Calculated properties

Calculations on rhombohedral In4AuCu2 (space group R-3m, #166) with DFT (r2SCAN) yield a ρλ figure of merit along the worst transport axis of 13.1 ×10⁻¹⁶ Ω m².

With r2SCAN+rVV10, we obtain for Ca4YSe5 (space group I4/m) a plasma frequency ω_p of 2.90 eV, a root mean square (RMS) electron velocity on the Fermi surface of 5.76 ×10⁵ m/s, an interconnect figure of merit ρλ of 34.9 ×10⁻¹⁶ Ω m², a ħω_p,min of 2.72 eV, a plasma frequency along the direction where it is highest of 3.23 eV and a figure of merit ρλ along the optimal transport axis of 28.6 ×10⁻¹⁶ Ω m².

Calculations on tetragonal Zn2Ni9Ca (space group P4/mbm, #127) with DFT (r2SCAN) yield a magnetic moment per atom of 0.4 Bohr magnetons per atom.

With DFT (r2SCAN), we obtain for orthorhombic Ti5Sb (space group Cmmm, #65) a N(E_F) with SOC of 0.89 per eV per atom.

Calculations on triclinic MoHf2O6 (space group P-1, #2) with r2SCAN+U yield a bandgap pressure coefficient α_P of -0.5 meV/GPa, a computed band gap volume deformation potential of 0.12 eV, a computed volume deformation potential of the minimum direct band gap of 0.18 eV, a volume scaling exponent of the magnetic moment of 0.23 and a B of 235 GPa.

With DFT (r2SCAN), we obtain for tetragonal Ir2LaP2 (space group P4/nmm, #129) a CIELAB lightness L* of 73, an a* of -2, a b* coordinate in CIELAB colour space of 7 and a CIELAB chroma of 7.

Calculations on tetragonal AuPd4Ti4 (space group I4/mmm, #139) with DFT (r2SCAN) yield a magnetisation μ_0M of 0.18 T and a spin polarization of the density of states at the Fermi level of 34 %.

Calculations on Ba3PdPt (space group C2/m) with DFT (r2SCAN) yield a d_NN(Pd–Pd) of 2.80 Å and a Ba–Pt nearest-neighbor distance of 3.11 Å.

With r2SCAN+rVV10, we obtain for Rb2Na2CeSe4 (space group C2/m) a V/N of 30 Å^3/atom.

With DFT (r2SCAN), we obtain for monoclinic TaRbSBr4 (space group C2, #5) a r2SCAN E_g w/o SOC of 2.25 eV.

Calculations on rhombohedral La3Ba5Te8 (space group R-3m, #166) with r2SCAN+rVV10 yield an absorptive part of the interband relative permittivity at 3 eV of 3.0 and an absorptive part of the interband relative permittivity at 5 eV of 7.2.

Calculations on orthorhombic YbNdSe3 (space group Cmcm, #63) with r2SCAN+rVV10 yield a Fermi-level DOS projected onto Nd 5d orbitals (per eV per Nd atom) of 0.016, a Fermi-level DOS projected onto Yb 5d orbitals (per eV per Yb atom) of 0.019, a Fermi-level DOS projected onto Yb 4f orbitals (per eV per Yb atom) of 1.17 and a Fermi-level DOS projected onto Se 4p orbitals (per eV per Se atom) of 0.11.